compound; space group; functional; result
Ti2Ni9Pt; P4/mmm; DFT (r2SCAN); "plasma frequency 3.38 eV; root-mean-square Fermi velocity 2.47 ×10⁵ m/s; ρλ 13.4 ×10⁻¹⁶ Ω m²; minimum plasma energy ħω_p 1.81 eV; highest plasma frequency ω_p in any direction 3.94 eV; ρλ product along the best axis 10.1 ×10⁻¹⁶ Ω m²"
monoclinic AgBi₂; C2/m; r²SCAN+rVV10; "plasma frequency 7.94 eV; root-mean-square Fermi velocity 12.8 ×10⁵ m/s; ρλ 10.4 ×10⁻¹⁶ Ω m²; minimum plasma energy ħω_p 7.20 eV; highest plasma frequency ω_p in any direction 8.69 eV; ρλ product along the best axis 8.99 ×10⁻¹⁶ Ω m²"
orthorhombic CaGdNi₂Zn; Imm2; DFT (r2SCAN); "plasma frequency 2.54 eV; root-mean-square Fermi velocity 3.41 ×10⁵ m/s; ρλ 29.1 ×10⁻¹⁶ Ω m²; minimum plasma energy ħω_p 1.64 eV; highest plasma frequency ω_p in any direction 3.65 eV; ρλ product along the best axis 15.8 ×10⁻¹⁶ Ω m²"
orthorhombic Ti₂NbV₂B₆; Cmmm; DFT (r2SCAN); "plasma frequency 3.18 eV; root-mean-square Fermi velocity 3.99 ×10⁵ m/s; ρλ 20.8 ×10⁻¹⁶ Ω m²; minimum plasma energy ħω_p 2.64 eV; highest plasma frequency ω_p in any direction 3.74 eV; ρλ product along the best axis 15.9 ×10⁻¹⁶ Ω m²"
cubic Ti₆PdGe; Pm-3; DFT (r2SCAN); "plasma frequency 2.55 eV; root-mean-square Fermi velocity 1.89 ×10⁵ m/s; ρλ 15.8 ×10⁻¹⁶ Ω m²; transport spin polarization 0.0 %"
WMo2Cr; F-43m; DFT (r2SCAN); "plasma frequency 5.44 eV; root-mean-square Fermi velocity 6.49 ×10⁵ m/s; ρλ 12.2 ×10⁻¹⁶ Ω m²; transport spin polarization -24 %"
tetragonal ScMg₂CBi; P4/mmm; DFT (r2SCAN); "plasma frequency 2.16 eV; root-mean-square Fermi velocity 5.95 ×10⁵ m/s; ρλ 65.2 ×10⁻¹⁶ Ω m²; minimum plasma energy ħω_p 1.66 eV; highest plasma frequency ω_p in any direction 2.38 eV; ρλ product along the best axis 55.2 ×10⁻¹⁶ Ω m²"
GdPuMn2As2O2; P4mm; DFT (r2SCAN); "plasma frequency 0.26 eV; root-mean-square Fermi velocity 0.77 ×10⁵ m/s; ρλ 684 ×10⁻¹⁶ Ω m²; minimum plasma energy ħω_p 0.09 eV; highest plasma frequency ω_p in any direction 0.31 eV; ρλ product along the best axis 494 ×10⁻¹⁶ Ω m²"
tetragonal Au₆InGa; P4/mmm; DFT (r2SCAN); "plasma frequency 7.53 eV; root-mean-square Fermi velocity 11.1 ×10⁵ m/s; ρλ 9.85 ×10⁻¹⁶ Ω m²; minimum plasma energy ħω_p 7.46 eV; highest plasma frequency ω_p in any direction 7.57 eV; ρλ product along the best axis 9.75 ×10⁻¹⁶ Ω m²"
YCo2GeN; Cmcm; DFT (r2SCAN); "plasma frequency 1.84 eV; root-mean-square Fermi velocity 1.92 ×10⁵ m/s; ρλ 30.8 ×10⁻¹⁶ Ω m²; minimum plasma energy ħω_p 1.44 eV; highest plasma frequency ω_p in any direction 2.05 eV; ρλ product along the best axis 26.0 ×10⁻¹⁶ Ω m²"
K3YOs2O9; P-3m1; DFT (r2SCAN); "plasma frequency 2.73 eV; root-mean-square Fermi velocity 3.66 ×10⁵ m/s; ρλ 24.8 ×10⁻¹⁶ Ω m²; minimum plasma energy ħω_p 1.04 eV; highest plasma frequency ω_p in any direction 3.26 eV; ρλ product along the best axis 17.4 ×10⁻¹⁶ Ω m²"
tetragonal MgTiPt₂Bi₂; I-42d; DFT (r2SCAN); "plasma frequency 0.33 eV; root-mean-square Fermi velocity 1.88 ×10⁵ m/s; ρλ 943 ×10⁻¹⁶ Ω m²; minimum plasma energy ħω_p 0.31 eV; highest plasma frequency ω_p in any direction 0.35 eV; ρλ product along the best axis 786 ×10⁻¹⁶ Ω m²"